Computed values

HSE06 on r²SCAN geometries gives an O atom (bonded to 3 Ga; 2.63 Å from the defect) at interstitial H (charge -1; as H on metal; nearest metals Ga at 1.5 Å, Ga at 1.8 Å, Ga at 3.0 Å, Ga at 3.1 Å and Ga at 3.2 Å) in amorphous gallium-zinc oxide (5:1 Ga:Zn) (remark: such values missed their lab check; a learned potential made the glass; usually not the lowest form at this charge) a nuclear quadrupole coupling constant C_Q of ¹⁷O of 5.05 MHz.
r²SCAN on r²SCAN+rVV10 geometries predicts that a surface Co atom (bonded to 7 Si, and to S of the adsorbate; 0.5 Å below the adsorbate-free surface's top heavy atom) beside intact adsorbed thiophene on pristine CoSi2(111) terminated by a complete Si–Co–Si triple layer (adsorbed at a surface density of 0.91 × 10¹⁴ per cm²) has a ground-state q_Bader(Co) of -0.86 e and a Bader charge on Co in the core-hole state, including the charge of the hole of -0.63 e.
r²SCAN+rVV10 gives the reaction H2 → H* + H* (dissociative adsorption) on clean Ru(0001) (1.01 nm² surface cell) a ZPE(TS) − ZPE(adsorbed state) of -0.07 eV, a ZPE correction to the apparent activation barrier, measured from the separated reactants of 0.01 eV, a ZPE shift of the initial-state adsorption energy (before reaction) of 0.08 eV and a zero-point vibrational contribution to the energy of reaction, with the separated reactants as the zero of energy and the product as the final state of 0.05 eV.
transition-state theory on optB88-vdW//r²SCAN+rVV10 predicts that the reaction MoCp2H2 → C10H11Mo* + H* (by C-H scission; MoCp2H2 = bis(cyclopentadienyl)dihydridomolybdenum) on clean Pt(111) (10 Pa gas pressure, 1.07 nm² cell) (remark: r2SCAN+rVV10 missed its lab check on sticking probabilities; its electronic state is in doubt; the adsorbed molecule has a nearly broken bond; with estimated vibrations) has an Arrhenius activation energy at 250 °C, relative to the adsorbed state of 0.64 eV and a log k (base 10, k in s⁻¹) for the surface reaction from the adsorbed state at 250 °C of 7.5.
r²SCAN with semicore states gives an O atom (bonded to 2 In and 2 Zn at 2.07 to 2.17 Å) in amorphous indium-zinc oxide (1:2 In:Zn) (melt-quench model no. 1, without defects) (remark: such values missed their lab check; a learned potential made the glass) a nuclear quadrupole coupling constant C_Q of ¹⁷O of 1.78 MHz.
r²SCAN-D4//ωB97X-D3(BJ) gives the product complex of the gas-phase oxygen transfer MoO2I2 + CO → MoOI2 + CO2 (multiplicity = 1) (remark: not checked against measurements; spin-contaminated) an enthalpy relative to the separated reactants at 298 K of 62.3 kJ/mol.
r²SCAN on r²SCAN+rVV10 geometries gives a surface Hf atom (bonded to 6 O, and to N of the adsorbate; 1.0 Å below the adsorbate-free surface's top heavy atom) beside reacted Hf(NMe2)4 (turned into C8H25HfN4 (with H from the slab, on Hf and O)) on hydroxyl-covered monoclinic HfO2(001) with a bridging OH density of 7.6 × 10¹⁴ cm⁻² (adsorbed at a surface density of 0.95 × 10¹⁴ per cm²) (remark: other products may be lower) a ground-state q_Bader(Hf) of 2.62 e and a Bader charge on Hf in the core-hole state, including the charge of the hole of 2.74 e.
r²SCAN+rVV10 on rescaled PBEsol geometries gives the solute element W at the (110)-oriented free surface of Mo (molybdenum) [Im-3m] (one W solute per 8.1 Å of ledge, unreconstructed vicinal (5 4 -1) face with ledges along [1-11] and terraces 11.5 Å across, energy zero taken as W embedded mid-terrace in the top layer, replacing one Mo) (remark: not checked against measurements) a substitutional site energy at a step-edge Mo position of 0.14 eV, a site energy for substitution of a top-layer Mo atom at the foot of the step of -0.13 eV, an E_site (solute adatom attached to the step, μ_Mo = E_bulk per atom) of 1.00 eV and a terrace adatom site energy E_site (bulk reference for the extra host Mo atom) of 1.78 eV.
r²SCAN-D4/SMD//B3LYP-D4 with no outer waters gives the aqueous conversion of [CeF4(OH)(H2O)]²⁻ (octahedral, doublet) to [CeF4(OH)]²⁻ (trigonal bipyramidal, doublet) (H₂O(l) used to balance the equation) (remark: not checked against measurements; Ce's f orbital was held fixed, which can move it by several kJ/mol) a standard free energy change ΔG° at 25 °C of 0.0 kJ/mol.
r²SCAN+rVV10 gives the etch step (*N)SiF3 + HF(g) → *NH + SiF4(g) (HF breaking the last Si-N back bond; once the site has reacted with 2 HF; the site also has a dative bond to *NH2) on a-Si3N4 with 4.3 NH2/nm² and 4.3 NH/nm² (target Si starting with three Si–F bonds (1.61, 1.61, 1.63 Å) and two Si–N bonds (1.73, 2.15 Å), 1.73 Å bond severed, in-plane cell area 1.16 nm²) (remark: its edge-sharing tetrahedra may be unusually reactive; one patch of a glass that a learned potential made; one site of one small amorphous model; the surface is metastable, as it has a lower form) a new N-H bond length in the product of 1.02 angstrom.
HSE06 predicts that a regular In-O bond near the interface of amorphous Al2O3 on amorphous InGaZn4O7 (2.0 Å into the amorphous InGaZn4O7 from interface 2, total charge 0, reaction: In-O + H2O → In-OH + H-O) (remark: one path at one site in one model; more than one step, with one saddle converged; not checked against measurements) has an activation energy of the forward reaction of 0.54 eV and a reverse barrier of 0.52 eV.
PBEsol gives AlN (wurtzite), Mg content 16.7% and Ta content 8.33% of cation sites ((0001) film, biaxial strain ε = 0%, one quasi-random cation arrangement in an Al36Mg8Ta4N48 cell) (remark: the same calculation in r2SCAN+rVV10 missed its lab check) a thickness-mode electromechanical coupling coefficient kt² of 12.3 %.
r²SCAN+rVV10 + spin-orbit coupling predicts that free-standing hexagonal BN monolayer with one N atom replaced by Cl (remark: such values missed their lab check) has a (2+/+) defect level above the top of the valence band of -0.76 eV, a vacuum-aligned ε(+2/+1) of -6.80 eV, a (+/0) defect level above the top of the valence band of -0.26 eV, a vacuum-aligned ε(+1/0) of -6.30 eV, a (0/-) defect level above the top of the valence band of 4.78 eV and a vacuum-aligned ε(0/-1) of -1.26 eV.
transition-state theory on HSE06-D3(BJ)//r²SCAN+rVV10 gives the reaction C2H5O* → C2H4 + O* + H* at a full inhibitor layer of ethanol (bound by EtOH + OH* → C2H5O* + H2O; 3.4 per nm²) on OH-terminated a-WO3 (4.1 OH/nm²) as a model for tungsten native oxide (1.46 nm² supercell) (remark: r2SCAN+rVV10 missed its lab check on layers' densities and losses; a lower path may exist; may be too low, as electrons probably enter the slab's coarsely sampled conduction band; one patch of a glass that a learned potential made; with estimated vibrations) a log10 k_fwd (k_fwd in s⁻¹) at 250 °C of -3.7.
r2SCAN gives an O atom (bonded to 2 Ga and 1 Zn; 3.46 Å from the defect) at an O vacancy holding one H (charge -1; as H on metal; the missing O was bonded to 3 Ga; nearest metals Ga at 1.4 Å, In at 2.1 Å, Zn at 2.4 Å, Ga at 3.3 Å and Ga at 3.4 Å) in amorphous 1:3:2 indium-gallium-zinc oxide (remark: not checked against measurements; a learned potential made the glass; metals trap two of the electrons, and in HSE06 such forms are almost never as stable as charge +1; without the cell's charged background, about 0.2 eV higher per unit of positive charge; with the core hole its sign may differ) an initial-state contribution to the O 1s binding energy shift from the average over O atoms in the defect-free film of -0.31 eV and an initial-state O 1s core-level binding energy shift relative to the same atom in the defect-free structure of -0.06 eV.
optB88-vdW//rev-vdW-DF2 predicts that SiI3OCH(CH2N(CH3)2)(CH3) at the Si-terminated NiSi2 (111) surface (remark: the same calculation in rev-vdW-DF2 missed its lab check on binding energies) has a ΔG_ads (harmonic approximation, 200 °C, 10 Pa) of 0.09 eV, a ΔG_ads (harmonic approximation, 300 °C, 10 Pa) of 0.41 eV and a ΔG_ads (harmonic approximation, 400 °C, 10 Pa) of 0.73 eV.